Relaxed structures from a DFT study of these cases:
- an O vacancy with added S near the interface of amorphous Al2O3 on amorphous SiO2
- an O vacancy near the interface of amorphous Al2O3 on amorphous SiO2

They can include metastable forms and reference structures, such as a clean host or a free molecule. Learned potentials proposed many of the starting structures, and made any amorphous part.

A periodic cell (Al52O147SSi35, charge +1, net moment 1 μB), relaxed in r2SCAN:
235
Lattice="11 0 0 0 11 0 0 0 24.3453" pbc="T T T"
Al 2.403 8.387 0.033
Al 5.37 0.995 0.129
Al 2.519 2.902 0.136
O 2.886 6.337 0.199
Si 7.131 7.415 0.24
O 1.066 1.945 0.349
Si 8.917 5.158 0.402
O 4.207 8.694 0.364
O 4.096 2.16 0.507
Al 6.014 4.815 0.57
O 2.39 10.281 0.575
Al 0.887 0.204 0.714
Al 10.54 2.81 0.818
O 9.469 1.533 1.148
O 7.669 4.345 1.13
O 6.076 6.54 1.175
Al 9.852 7.762 1.217
O 8.091 8.302 1.252
O 9.554 6.037 1.65
Al 3.838 10.014 1.592
O 5.146 0.186 1.738
O 1.861 7.985 1.684
O 2.657 3.704 1.766
Al 2.394 6.309 1.928
O 5.458 4.111 2.073
Al 4.193 2.949 2.172
O 10.946 3.537 2.383
Al 8.521 1.253 2.523
O 0.637 10.86 2.469
O 10.505 8.544 2.587
Al 7.417 9.086 2.832
Al 1.263 9.188 2.848
O 7.508 10.829 2.766
Al 5.447 6.764 2.907
Al 7.151 4.098 2.978
Al 10.341 5.138 2.979
O 1.21 5.535 2.975
O 5.813 8.45 2.979
O 7.111 2.262 3.093
Al 5.949 0.855 3.246
Al 1.539 3.68 3.193
O 3.701 6.429 3.173
O 3.078 9.868 3.168
O 4.449 1.995 3.63
O 8.784 4.344 3.685
Al 0.349 0.879 3.868
O 9.62 1.334 3.929
O 1.688 1.991 3.889
O 6.395 5.607 3.93
O 8.386 8.435 4.131
O 10.15 6.271 4.305
Al 10.198 8 4.307
O 2.786 4.065 4.44
O 0.986 8.537 4.481
Al 3.893 10.263 4.665
O 5.582 10.823 4.676
Al 3.026 5.761 4.758
Al 3.192 2.336 4.977
Al 9.409 2.402 5.326
Al 9.135 5.183 5.319
O 10.88 3.342 5.356
O 0.303 10.896 5.404
O 3.048 0.528 5.594
O 3.554 8.785 5.604
Al 6.232 5.944 5.748
O 4.404 5.74 5.814
Al 7.904 8.217 5.848
Al 1.859 8.324 5.944
O 8.373 3.644 6.048
O 8.033 6.387 6.027
O 1.973 6.586 6.118
Al 6.49 0.028 6.237
O 6.12 7.721 6.183
O 9.888 8.37 6.153
O 7.992 10.041 6.241
Al 9.756 10.446 6.327
Al 1.638 0.15 6.552
O 9.534 1.246 6.656
O 6.552 1.657 6.658
O 3.546 2.965 6.686
O 10.304 5.462 6.71
Al 4.71 8.485 6.88
Al -0.001 3.915 6.98
O 6.097 4.607 7.021
Al 7.108 3.176 7.141
Al 4.327 4.576 7.248
O 5.554 9.982 7.243
O 1.68 9.514 7.332
Al 9.773 6.885 7.558
O 1.283 1.451 7.672
O 1.551 4.233 7.669
Al 1.807 5.955 7.83
O 10.131 10.488 8.112
Al 10.52 1.323 8.247
Al 2.527 2.812 8.231
O 10.136 3.103 8.339
O 3.519 5.903 8.321
O 8.57 8.093 8.296
O 0.404 6.973 8.464
O 3.968 8.736 8.528
O 8.747 5.726 8.792
Al 8.738 9.748 8.815
O 7.372 3.322 8.948
O 4.244 3.658 8.976
Al 2.391 9.37 9.001
Al 5.612 9.624 8.986
O 7.238 10.502 9.229
Al 9.002 4.052 9.316
Al 7.698 7.003 9.402
O 4.973 0.138 9.697
O 6.213 7.987 9.673
Al 5.837 3.696 9.806
O 1.921 2.719 9.92
O 2.377 10.832 9.978
O 10.816 1.018 10.134
Al 3.706 5.343 10.102
O 1.729 5.45 10.149
Al 0.652 6.864 10.235
O 1.855 8.205 10.309
O 5.629 5.337 10.362
Al 6.572 0.718 10.466
Al 1.597 1.241 10.811
O 8.243 1.282 10.849
O 9.812 4.1 10.87
S 9.169 9.541 11.001
O 5.876 2.426 11.067
O 7.777 6.741 11.148
O 3.977 6.865 11.118
Al 3.989 10.808 11.114
Si 9.631 0.594 11.187
Al 5.83 6.996 11.236
Al 1.512 3.96 11.255
O 10.318 7.273 11.263
Si 2.899 7.97 11.625
O 3.316 4.157 11.662
O 3.667 9.307 11.883
O 5.804 10.915 11.898
O 3.075 0.98 12.058
O 0.94 2.364 12.179
O 7.594 3.947 12.159
Si 9.014 7.003 12.212
Si 9.175 4.226 12.357
Si 6.415 2.967 12.57
O 0.892 4.945 12.588
O 10.171 0.669 12.696
O 1.962 7.368 12.771
O 6.004 7.766 12.802
O 9.27 5.666 13.045
Si 10.819 2.027 13.342
O 5.313 3.893 13.3
Si 3.7 4.035 13.262
O 8.573 8.1 13.302
O 9.71 3.162 13.409
Si 6.099 0.231 13.466
O 6.851 1.686 13.456
Si 1.618 5.972 13.573
Si 3.244 1.099 13.697
Si 7.051 8.384 13.854
O 3.129 2.687 13.985
O 3.061 5.31 14.028
O 6.929 10.014 14.07
O 4.66 0.48 14.154
O 2.129 0.202 14.428
O 0.654 6.384 14.774
O 0.192 1.754 14.867
O 6.937 7.743 15.315
Si 1.088 0.624 15.606
O 0.232 10.388 16.135
Si 10.97 6.517 16.22
O 10.354 8.001 16.429
O 9.774 5.446 16.451
O 1.898 1.289 16.803
Si 6.824 7.845 16.918
O 1.128 6.26 17.303
O 5.377 7.242 17.293
Si 10.673 9.353 17.254
O 7.036 9.424 17.357
O 8.125 1.192 17.612
O 7.8 6.751 17.594
O 1.692 3.713 17.658
Si 8.829 5.526 17.779
O 3.156 8.258 17.909
O 8.178 4.022 17.97
O 9.414 9.979 18.021
Si 1.885 2.194 18.127
Si 7.938 10.598 18.1
Si 1.84 5.199 18.271
O 3.4 5.638 18.311
Si 4.18 7.068 18.324
O 0.7 9.027 18.439
Si 7.994 2.526 18.604
O 3.304 2.002 18.883
O 9.75 6.055 19.009
Si 2.197 8.984 18.979
O 0.747 1.652 19.171
O 2.692 10.484 19.198
O 6.511 2.298 19.25
O 7.296 10.786 19.589
O 1.092 5.17 19.716
Si 3.34 0.757 19.924
O 9.049 2.418 19.857
O 4.683 7.262 19.866
Si 6.337 0.968 20.184
O 4.841 0.406 20.273
Si 10.663 5.699 20.3
O 2.305 8.126 20.352
Si 0.785 1.359 20.785
O 9.695 4.682 21.098
Si 3.629 7.527 21.074
O 2.359 1.141 21.181
Si 9.601 3.104 21.233
O 10.896 0.111 21.268
O 0.018 6.786 21.405
O 0.121 2.618 21.539
O 6.639 1.38 21.689
O 3.345 6.194 21.925
O 4.277 8.63 22.063
O 9.926 8.932 22.11
O 8.652 2.754 22.489
Si 10.077 10.474 22.528
Si 0.026 7.845 22.607
O 8.621 0.133 22.755
Si 7.736 1.473 22.854
O 1.53 8.345 22.917
O 2.496 4.06 23.247
Si 3.43 5.358 23.298
Si 5.057 9.146 23.345
O 5.133 10.717 23.37
O 6.472 8.361 23.497
O 4.965 4.91 23.596
O 8.01 6.231 23.875
O 10.833 10.498 23.939
O 10.501 7.341 24.054
O 6.909 1.713 24.222
O 10.037 4.19 24.214

A periodic cell (Al52O147SSi35, charge +3, net moment 1 μB), relaxed in r2SCAN:
235
Lattice="11 0 0 0 11 0 0 0 24.3453" pbc="T T T"
Al 2.419 8.319 0.035
Al 5.353 0.974 0.125
Al 2.5 2.881 0.147
O 2.87 6.296 0.188
Si 7.135 7.379 0.235
O 4.216 8.65 0.338
O 1.053 1.914 0.387
Si 8.918 5.119 0.437
O 4.062 2.121 0.524
Al 6.008 4.771 0.57
O 2.396 10.22 0.593
Al 0.915 0.167 0.741
Al 10.536 2.786 0.853
O 9.435 1.532 1.191
O 7.669 4.326 1.172
O 6.064 6.506 1.151
Al 9.86 7.722 1.225
O 8.104 8.264 1.247
Al 3.869 9.957 1.592
O 5.158 0.156 1.732
O 9.595 5.996 1.673
O 1.84 7.919 1.672
O 2.623 3.688 1.786
Al 2.38 6.243 1.926
O 5.442 4.064 2.066
Al 4.167 2.921 2.184
O 10.924 3.543 2.41
O 0.645 10.823 2.492
Al 8.504 1.25 2.582
O 10.523 8.508 2.587
Al 1.29 9.142 2.841
Al 7.429 9.067 2.81
O 7.512 10.812 2.798
Al 5.423 6.752 2.872
O 5.821 8.434 2.938
Al 7.127 4.085 2.999
O 7.089 2.246 3.132
Al 10.318 5.119 3.07
O 1.219 5.514 3.067
Al 1.515 3.645 3.235
O 3.685 6.402 3.153
O 3.089 9.806 3.163
Al 5.928 0.825 3.26
O 4.407 1.944 3.632
O 8.754 4.335 3.767
Al 0.325 0.807 3.905
O 6.375 5.599 3.883
O 9.637 1.377 3.957
O 1.61 1.974 3.974
O 8.414 8.405 4.105
Al 10.219 8.003 4.313
O 10.152 6.269 4.394
O 2.777 4.011 4.46
O 1.012 8.51 4.484
Al 2.955 5.729 4.728
Al 3.862 10.227 4.675
O 5.546 10.766 4.672
Al 3.175 2.295 4.994
Al 9.42 2.483 5.329
O 10.806 3.567 5.404
Al 9.116 5.217 5.431
O 0.264 10.851 5.45
O 3.019 0.496 5.611
O 4.37 5.669 5.731
Al 6.175 5.939 5.684
O 3.529 8.798 5.676
Al 7.793 8.199 5.76
O 7.937 6.41 5.989
Al 1.85 8.309 5.975
O 6.029 7.729 6.095
O 7.978 10.001 6.143
O 8.397 3.665 6.17
O 1.941 6.574 6.187
O 9.974 8.423 6.192
Al 6.479 10.97 6.205
Al 9.692 10.456 6.396
O 6.549 1.616 6.541
Al 1.614 0.109 6.576
O 9.56 1.292 6.644
O 3.567 2.93 6.723
O 10.17 5.597 6.929
Al 4.694 8.477 6.946
O 6.099 4.593 6.957
Al 7.036 3.128 7.094
Al 10.942 4.058 7.061
Al 4.356 4.563 7.19
O 5.639 9.936 7.308
O 1.621 9.486 7.394
O 1.559 4.253 7.647
Al 10.101 7.209 7.56
O 1.266 1.436 7.681
Al 1.942 5.953 7.941
Al 10.504 1.343 8.22
Al 2.481 2.796 8.176
O 3.717 6.011 8.198
O 10.014 10.567 8.195
O 10.153 3.125 8.424
O 8.825 8.058 8.51
O 0.559 7.002 8.63
O 3.937 8.809 8.578
O 7.26 3.174 8.908
O 4.304 3.765 9.023
Al 5.656 9.554 9.032
Al 2.352 9.354 9.069
O 8.652 5.547 9.219
Al 8.941 9.677 9.244
Al 8.841 3.886 9.307
Al 7.686 6.955 9.301
O 6.104 7.79 9.442
O 7.303 10.135 9.588
O 5.087 0.178 9.697
O 2.008 2.711 9.906
Al 5.856 3.663 9.901
O 2.022 5.408 9.894
Al 3.933 5.449 9.941
O 2.408 10.859 9.993
O 10.845 1.169 10.194
O 5.789 5.341 10.43
Al 0.866 6.735 10.433
Al 6.655 0.578 10.521
O 8.282 1.19 10.535
O 1.972 8.152 10.457
Al 1.628 1.264 10.829
O 7.795 7.256 11.045
S 10.432 9.493 10.993
Si 9.623 1.687 11.148
O 9.446 3.423 11.062
Al 1.758 4.031 11.133
Al 4.029 10.888 11.08
O 4.064 6.835 11.158
Al 5.899 7.052 11.207
O 6.029 2.564 11.28
O 10.409 7.764 11.259
Si 3.082 8.013 11.702
O 3.387 4.113 11.768
O 3.906 9.332 11.782
O 5.811 0.025 11.978
O 0.981 5.566 12.004
O 3.029 0.958 12.094
Si 9.002 7.299 12.089
O 0.988 2.594 12.198
O 9.421 5.806 12.392
Si 9.13 4.274 12.538
O 9.869 1.314 12.684
Si 6.356 3.025 12.845
O 7.598 4.044 12.818
O 6.047 7.733 12.828
O 2.247 7.574 13.008
O 8.616 8.215 13.32
Si 3.602 3.966 13.378
Si 10.91 2.328 13.451
Si 1.569 6.163 13.466
Si 6.055 0.242 13.567
O 10.138 3.726 13.639
O 5.206 3.908 13.554
Si 3.186 1.021 13.747
O 6.78 1.7 13.672
Si 7.057 8.399 13.887
O 2.719 5.163 14.032
O 3.054 2.598 14.075
O 6.882 10.007 14.135
O 4.587 0.395 14.214
O 2.035 0.124 14.415
O 0.398 6.417 14.52
O 0.205 1.778 14.9
O 7.019 7.697 15.316
Si 1.046 0.584 15.625
Si 10.882 6.5 16.073
O 0.143 10.39 16.15
O 9.668 5.458 16.34
O 10.328 7.986 16.386
O 1.892 1.22 16.811
Si 6.813 7.831 16.913
O 1.127 6.151 17.02
O 5.338 7.271 17.221
Si 10.639 9.312 17.259
O 7.02 9.411 17.336
O 8.126 1.154 17.596
O 1.651 3.663 17.615
O 7.741 6.719 17.623
Si 8.786 5.5 17.72
O 8.164 3.986 17.913
O 3.115 8.234 17.895
Si 1.87 2.16 18.115
Si 1.83 5.188 18.107
O 3.389 5.613 18.132
O 9.389 9.915 18.056
Si 7.925 10.565 18.096
Si 4.154 7.041 18.258
O 0.679 8.963 18.427
Si 7.983 2.499 18.567
O 3.286 1.986 18.877
O 9.752 6.019 18.917
Si 2.177 8.963 18.978
O 0.727 1.641 19.172
O 6.503 2.268 19.222
O 2.649 10.474 19.18
O 1.129 5.294 19.574
O 7.283 10.759 19.583
O 9.041 2.421 19.821
O 4.645 7.174 19.81
Si 3.324 0.732 19.91
O 4.824 0.37 20.248
Si 6.317 0.94 20.157
Si 10.693 5.731 20.201
O 2.314 8.129 20.362
Si 0.78 1.326 20.776
O 9.804 4.67 21.03
Si 3.639 7.483 21.049
O 2.349 1.115 21.174
Si 9.588 3.109 21.191
O 10.895 0.067 21.27
O 10.978 6.843 21.314
O 0.068 2.541 21.566
O 6.614 1.369 21.661
O 3.334 6.164 21.918
O 4.32 8.579 22.028
O 9.9 8.946 22.143
O 8.575 2.829 22.419
Si 0.014 7.827 22.577
Si 10.071 10.5 22.558
O 8.643 0.213 22.754
Si 7.703 1.522 22.826
O 1.512 8.304 22.926
O 2.478 4.026 23.245
Si 3.426 5.318 23.287
Si 5.075 9.109 23.323
O 5.146 10.684 23.366
O 6.497 8.336 23.489
O 4.956 4.864 23.593
O 8.028 6.189 23.894
O 10.458 7.324 24.015
O 10.827 10.499 23.964
O 6.871 1.749 24.189
O 10.018 4.139 24.219

A periodic cell (Al52O147SSi35), relaxed in r2SCAN:
235
Lattice="11 0 0 0 11 0 0 0 24.3453" pbc="T T T"
Al 2.393 8.404 0.038
Al 5.356 0.997 0.127
Al 2.499 2.902 0.139
O 2.878 6.335 0.204
Si 7.124 7.42 0.237
O 1.044 1.942 0.342
O 4.197 8.7 0.346
Si 8.898 5.159 0.404
O 4.08 2.161 0.501
Al 5.993 4.819 0.576
O 2.389 10.288 0.58
Al 0.88 0.203 0.729
Al 10.517 2.807 0.819
O 9.44 1.531 1.143
O 7.646 4.348 1.123
O 6.066 6.545 1.168
Al 9.845 7.762 1.228
O 8.086 8.313 1.239
O 9.533 6.039 1.647
Al 3.839 10.002 1.606
O 5.136 0.189 1.732
O 1.867 7.998 1.689
O 2.632 3.691 1.766
Al 2.381 6.316 1.934
O 5.434 4.111 2.071
Al 4.17 2.948 2.176
O 10.922 3.534 2.378
Al 8.506 1.263 2.533
O 0.626 10.861 2.479
O 10.509 8.541 2.592
Al 7.404 9.093 2.827
O 7.494 10.836 2.768
O 1.184 5.532 2.944
Al 5.434 6.777 2.909
O 5.788 8.47 2.937
Al 1.257 9.189 2.866
Al 7.131 4.108 2.986
Al 10.321 5.137 2.978
O 7.088 2.27 3.085
Al 1.512 3.681 3.198
O 3.688 6.433 3.179
O 3.066 9.873 3.174
Al 5.929 0.86 3.252
O 4.423 1.992 3.628
O 8.765 4.359 3.675
Al 0.33 0.873 3.889
O 9.611 1.361 3.926
O 1.663 1.993 3.891
O 6.378 5.616 3.916
O 8.372 8.392 4.09
O 10.151 6.272 4.299
Al 10.189 8.001 4.32
O 2.767 4.068 4.431
O 0.983 8.538 4.497
Al 3.865 10.277 4.682
O 5.55 10.834 4.676
Al 3.035 5.754 4.777
Al 3.166 2.336 4.985
Al 9.408 2.422 5.333
O 10.871 3.377 5.347
Al 9.131 5.199 5.327
O 0.263 10.898 5.42
O 3.002 0.529 5.599
O 3.551 8.794 5.611
O 4.416 5.708 5.811
Al 6.232 5.944 5.752
Al 7.897 8.227 5.818
O 8.367 3.663 6.038
O 8.012 6.396 6.007
Al 1.86 8.323 5.962
O 1.995 6.583 6.12
O 6.105 7.731 6.149
O 7.974 10.063 6.102
Al 6.491 0.037 6.228
O 9.855 8.365 6.151
Al 9.697 10.478 6.372
Al 1.596 0.146 6.576
O 6.55 1.672 6.633
O 9.514 1.285 6.666
O 3.543 2.959 6.679
O 10.303 5.492 6.703
Al 4.718 8.506 6.885
Al 10.993 3.943 6.983
O 6.114 4.604 7.021
Al 7.127 3.175 7.155
Al 4.353 4.55 7.261
O 1.669 9.508 7.343
O 5.59 9.983 7.251
Al 9.805 6.907 7.59
O 1.267 1.467 7.675
O 1.558 4.233 7.658
Al 1.849 5.944 7.841
O 10.1 10.533 8.119
Al 2.526 2.806 8.234
Al 10.501 1.352 8.286
O 10.131 3.141 8.337
O 3.557 5.877 8.324
O 8.659 8.119 8.375
O 0.454 6.963 8.453
O 3.974 8.739 8.516
O 8.75 5.716 8.776
O 7.38 3.311 8.958
O 4.267 3.62 8.968
Al 2.396 9.359 9.015
Al 5.683 9.591 8.992
Al 8.899 9.713 9.09
O 7.305 10.392 9.299
Al 9.003 4.058 9.352
Al 7.739 7.011 9.405
O 6.207 7.918 9.634
O 5.027 0.102 9.7
Al 5.845 3.641 9.833
O 1.953 2.719 9.927
O 2.395 10.838 9.963
O 10.816 1.138 10.145
Al 3.731 5.317 10.117
O 1.774 5.423 10.146
Al 0.684 6.831 10.229
O 1.891 8.169 10.31
O 5.628 5.279 10.396
Al 6.636 0.634 10.491
Al 1.583 1.239 10.802
O 8.265 1.23 10.856
O 9.793 4.09 10.911
S 9.847 9.511 11.025
O 5.888 2.374 11.09
O 7.773 6.735 11.139
O 4.003 6.845 11.123
Al 4.007 10.803 11.096
Si 9.663 0.547 11.207
Al 5.856 6.954 11.23
O 10.338 6.966 11.243
Al 1.536 3.947 11.27
Si 2.928 7.954 11.625
O 3.339 4.135 11.681
O 3.681 9.301 11.869
O 5.813 10.873 11.918
O 3.088 0.966 12.052
O 0.97 2.37 12.198
O 7.604 3.891 12.194
Si 9.034 6.991 12.185
Si 9.168 4.245 12.402
Si 6.425 2.914 12.588
O 0.929 4.931 12.608
O 10.12 0.763 12.741
O 2.01 7.359 12.793
O 6.006 7.727 12.806
O 9.17 5.681 13.105
O 8.582 8.132 13.239
O 5.326 3.842 13.328
Si 3.719 4.004 13.278
Si 10.829 2.076 13.358
Si 6.096 0.191 13.482
O 6.854 1.641 13.491
O 9.773 3.252 13.487
Si 1.658 5.959 13.578
Si 3.246 1.075 13.687
Si 7.074 8.356 13.83
O 3.135 2.66 14.001
O 3.092 5.286 14.05
O 6.905 9.973 14.111
O 4.653 0.448 14.165
O 2.126 0.177 14.418
O 0.696 6.372 14.788
O 0.229 1.785 14.884
O 6.99 7.698 15.3
Si 1.096 0.624 15.589
O 0.221 10.401 16.132
Si 10.994 6.505 16.218
O 10.38 7.99 16.431
O 9.794 5.438 16.456
O 1.926 1.256 16.8
Si 6.843 7.815 16.894
Si 10.685 9.352 17.241
O 1.133 6.242 17.324
O 5.393 7.213 17.282
O 7.044 9.397 17.345
O 8.142 1.17 17.605
O 7.813 6.733 17.606
O 1.679 3.685 17.677
Si 8.847 5.512 17.778
O 3.16 8.214 17.888
O 8.2 4.004 17.965
O 9.419 9.951 18.024
Si 1.888 2.159 18.12
Si 7.943 10.572 18.085
Si 1.845 5.173 18.28
O 3.41 5.602 18.309
Si 4.193 7.034 18.308
O 0.721 9.044 18.428
Si 8.013 2.507 18.591
O 3.301 1.99 18.896
O 9.759 6.033 19.022
Si 2.218 8.964 18.955
O 0.752 1.587 19.155
O 6.525 2.284 19.231
O 2.759 10.45 19.164
O 7.293 10.767 19.572
O 1.104 5.154 19.731
Si 3.352 0.73 19.918
O 9.062 2.4 19.851
O 4.684 7.239 19.856
Si 6.353 0.96 20.172
O 4.854 0.414 20.29
Si 10.671 5.678 20.312
O 2.31 8.116 20.336
Si 0.785 1.323 20.773
O 9.7 4.658 21.108
Si 3.633 7.521 21.064
O 2.352 1.071 21.172
Si 9.627 3.077 21.227
O 10.855 0.116 21.283
O 0.022 6.763 21.423
O 0.162 2.618 21.498
O 6.677 1.383 21.667
O 3.342 6.197 21.928
O 4.287 8.634 22.039
O 9.932 8.915 22.112
O 8.714 2.687 22.496
Si 10.061 10.454 22.547
Si 0.034 7.833 22.616
O 8.591 0.077 22.789
Si 7.744 1.446 22.86
O 1.538 8.345 22.911
O 2.485 4.061 23.247
Si 3.42 5.36 23.303
Si 5.052 9.15 23.331
O 5.134 10.723 23.356
O 6.463 8.361 23.488
O 4.955 4.91 23.591
O 8.008 6.239 23.869
O 10.833 10.487 23.949
O 10.518 7.347 24.071
O 6.893 1.717 24.205
O 10.015 4.19 24.213

A periodic cell (Al52O147SSi35), relaxed in r2SCAN:
235
Lattice="11 0 0 0 11 0 0 0 24.3453" pbc="T T T"
Al 5.326 0.996 0.137
Al 2.369 8.365 0.068
Al 2.476 2.912 0.186
O 2.855 6.321 0.225
Si 7.105 7.412 0.266
O 1.034 1.935 0.393
Si 8.883 5.143 0.425
O 4.175 8.678 0.365
O 4.052 2.162 0.542
Al 5.978 4.809 0.598
O 2.367 10.26 0.618
Al 0.874 0.193 0.774
Al 10.501 2.798 0.856
O 9.414 1.532 1.179
O 7.632 4.346 1.159
O 6.038 6.539 1.186
Al 9.835 7.754 1.247
O 8.07 8.294 1.277
Al 3.826 9.987 1.625
O 5.123 0.179 1.743
O 9.55 6.022 1.653
O 1.837 7.955 1.719
O 2.602 3.701 1.82
Al 2.364 6.272 1.974
O 5.415 4.104 2.091
Al 4.145 2.954 2.216
O 10.907 3.542 2.401
O 0.618 10.837 2.522
Al 8.491 1.271 2.575
O 10.493 8.534 2.616
Al 7.388 9.1 2.847
O 7.48 10.841 2.786
Al 5.406 6.764 2.929
Al 1.248 9.156 2.897
Al 7.117 4.112 3.016
Al 10.303 5.136 3.024
O 1.174 5.521 3.031
O 5.782 8.453 2.974
O 7.067 2.272 3.114
O 3.667 6.408 3.216
O 3.058 9.836 3.196
Al 5.907 0.857 3.269
Al 1.474 3.665 3.276
O 4.395 1.978 3.652
O 8.75 4.358 3.716
Al 0.306 0.829 3.934
O 6.36 5.612 3.924
O 9.611 1.384 3.959
O 1.618 1.972 3.962
O 8.372 8.46 4.133
O 10.113 6.307 4.312
Al 10.162 8.028 4.359
O 2.75 4.031 4.495
O 0.945 8.527 4.544
Al 3.855 10.231 4.714
O 5.53 10.824 4.68
Al 3.003 5.726 4.834
Al 3.155 2.297 5.027
Al 9.432 2.495 5.33
O 10.864 3.517 5.32
Al 9.128 5.258 5.379
O 0.202 10.869 5.472
O 2.967 0.48 5.618
O 3.497 8.736 5.613
O 4.418 5.654 5.817
Al 6.212 5.938 5.764
Al 7.853 8.238 5.832
O 7.955 6.423 5.969
Al 1.819 8.269 6.009
O 8.412 3.711 6.088
O 1.999 6.55 6.224
O 6.071 7.732 6.221
O 7.924 10.067 6.186
Al 6.434 0.045 6.262
O 9.806 8.38 6.253
Al 9.646 10.51 6.457
Al 1.564 0.094 6.602
O 6.558 1.692 6.607
O 9.516 1.352 6.684
O 3.588 2.886 6.74
O 10.289 5.62 6.759
Al 4.64 8.456 6.903
Al 0.034 4.085 6.957
O 6.142 4.59 7.028
Al 7.162 3.174 7.151
O 5.383 10.027 7.182
Al 4.392 4.504 7.285
O 1.616 9.464 7.384
O 1.233 1.46 7.641
O 1.63 4.224 7.602
Al 9.901 7.052 7.727
Al 1.927 5.913 8.034
Al 2.473 2.734 8.202
O 10.058 10.629 8.22
Al 10.489 1.466 8.278
O 10.202 3.285 8.34
O 3.704 5.888 8.315
O 3.925 8.719 8.547
O 0.501 6.954 8.605
O 8.706 5.87 8.74
O 8.825 8.318 8.676
O 7.504 3.334 8.942
Al 5.549 9.675 8.926
O 4.407 3.641 9.045
O 7.142 10.584 8.977
Al 2.339 9.301 9.066
Al 8.756 9.996 9.18
Al 9.046 4.228 9.305
Al 7.739 7.166 9.414
O 6.201 8.054 9.647
O 5.025 0.175 9.761
O 1.976 2.619 9.91
Al 6 3.66 9.858
O 1.891 5.364 9.909
O 2.427 10.843 9.902
O 10.701 1.264 10.092
Al 3.877 5.292 10.077
O 1.943 8.103 10.413
Al 6.678 0.52 10.508
O 5.763 5.298 10.452
Al 0.719 6.737 10.458
O 8.557 10.895 10.787
Al 1.496 1.137 10.881
O 9.665 4.366 10.941
O 6.358 2.385 11.113
Al 1.614 3.966 11.114
O 7.779 6.882 11.136
O 10.292 7.516 11.109
Al 3.929 10.864 11.058
O 4.048 6.801 11.168
Al 5.89 7.016 11.256
Si 9.942 0.523 11.377
O 3.351 4.123 11.624
Si 3.045 7.991 11.662
O 3.864 9.315 11.757
O 5.904 10.932 11.981
O 3.089 1.006 12.083
O 1.009 5.508 12.104
Si 9.052 7.323 12.096
O 0.943 2.574 12.159
S 0.398 10.366 12.153
O 9.487 1.661 12.437
Si 9.244 4.565 12.508
O 7.731 4.033 12.648
Si 6.578 2.958 12.704
O 6.016 7.764 12.846
O 2.248 7.591 13
O 8.533 8.527 13.039
O 9.265 6.067 13.064
O 5.306 3.803 13.242
Si 3.702 3.981 13.219
Si 10.72 2.363 13.255
Si 1.685 6.137 13.466
Si 6.097 0.252 13.55
O 6.89 1.678 13.63
O 10.189 3.831 13.586
Si 3.229 1.106 13.722
Si 7.081 8.465 13.823
O 2.977 5.243 13.932
O 3.101 2.694 14.007
O 4.646 0.517 14.189
O 6.813 10.021 14.257
O 2.162 0.242 14.538
O 0.001 1.632 14.647
O 0.636 6.341 14.651
O 7.154 7.695 15.244
Si 0.932 0.636 15.507
O 0.158 10.347 16.047
Si 10.986 6.494 16.116
O 9.822 5.401 16.408
O 10.332 7.96 16.351
O 1.53 1.399 16.773
Si 6.912 7.817 16.835
O 1.176 6.3 17.183
O 5.432 7.284 17.222
Si 10.68 9.303 17.184
O 7.117 9.393 17.287
O 8.205 1.158 17.597
O 7.819 6.689 17.556
O 1.692 3.787 17.657
Si 8.88 5.496 17.735
O 8.248 3.987 17.947
O 3.271 8.371 17.928
O 9.465 9.923 18.036
Si 1.775 2.25 18.092
Si 7.991 10.559 18.061
Si 1.875 5.285 18.21
O 3.435 5.718 18.226
Si 4.253 7.128 18.285
O 0.75 8.943 18.325
Si 8.047 2.493 18.581
O 3.244 1.95 18.712
O 9.791 6.068 18.955
Si 2.205 8.986 18.969
O 0.708 1.794 19.242
O 6.548 2.269 19.196
O 2.543 10.511 19.286
O 7.29 10.742 19.525
O 1.154 5.308 19.673
Si 3.307 0.799 19.853
O 9.063 2.396 19.862
O 4.723 7.242 19.852
O 4.817 0.411 20.124
Si 6.333 0.93 20.108
Si 10.697 5.75 20.261
O 2.328 8.088 20.319
Si 0.812 1.427 20.835
O 9.759 4.688 21.028
O 2.419 1.304 21.142
Si 3.652 7.502 21.056
Si 9.569 3.129 21.232
O 0.047 0.096 21.313
O 10.974 6.835 21.393
O 6.609 1.285 21.631
O 0.044 2.588 21.654
O 3.349 6.185 21.934
O 4.292 8.611 22.045
O 9.921 8.99 22.121
O 8.49 2.881 22.408
Si 10.129 10.526 22.542
Si 10.999 7.876 22.616
O 8.714 0.284 22.698
Si 7.69 1.523 22.794
O 1.516 8.339 22.933
O 2.465 4.058 23.278
Si 3.407 5.354 23.319
Si 5.027 9.139 23.352
O 5.077 10.713 23.378
O 6.454 8.373 23.527
O 4.939 4.9 23.612
O 7.984 6.227 23.898
O 10.821 10.504 23.985
O 10.463 7.373 24.059
O 6.849 1.726 24.156
O 9.98 4.155 24.219
